Compound	Theory	Remark	Result
Fe$_{76}$B$_{15}$Zr$_{9}$ glass	r2SCAN	a learned potential made the glass	volumetric mass density 7.311 g/cm^3; average CN 12.155; bond length (mean) 2.563 Å; formation energy per atom (E$_{form}$) 0.020 eV atom⁻¹
amorphous Sn34In31Al27Ga8 oxide	r2SCAN+rVV10	a learned potential made the glass	volumetric mass density 5.851 g/cm^3; Young's modulus E 130.641 GPa; mean coordination of the cations 5.365; bond length (mean) 2.026 Å; formation energy per atom (E$_{form}$) -2.151 eV atom⁻¹
amorphous Ge29Se38Te33	r2SCAN+rVV10	a learned potential made the glass	volumetric mass density 4.821 g/cm^3; Young's modulus E 17.327 GPa; average CN 2.603; bond length (mean) 2.509 Å; formation energy per atom (E$_{form}$) -0.080 eV atom⁻¹
amorphous 83.5Al$_{2}$O$_{3}$-16.5HfO$_{2}$ (mol%)	r2SCAN+rVV10	a learned potential made the glass	volumetric mass density 3.894 g/cm^3; Young's modulus E 152.685 GPa; mean coordination of the cations 4.726; bond length (mean) 1.845 Å; formation energy per atom (E$_{form}$) -3.265 eV atom⁻¹
amorphous 58HfO$_{2}$-42SrO (mol%)	r2SCAN+rVV10	a learned potential made the glass	density d 7.14 g/cm^3
amorphous Sb$_{36}$Te$_{39}$Se$_{25}$	r2SCAN+rVV10	a learned potential made the glass	density d 5.61 g/cm^3
amorphous Al$_{0.8}$Ca$_{0.2}$O$_{1.298}$N$_{0.068}$	r2SCAN+rVV10	a learned potential made the glass	density d 3.02 g/cm^3
amorphous Sb22Ge8S70	r2SCAN+rVV10	a learned potential made the glass	density d 3.31 g/cm^3